DFT results

DFT-HSE06 run on Ti3Si3N8 (P-6) finished: calculated widest band gap in the vicinity of the Fermi level = 3.046 eV, calculated HOMO-LUMO energy gap ΔEHL = 3.046 eV
DFT-PBE run on Mg3ZnO4 (P2/m), Ga substituting for Zn, 1 in 4 finished: calculated widest band gap in the vicinity of the Fermi level = 2.206 eV, calculated HOMO-LUMO energy gap ΔEHL = 0.000 eV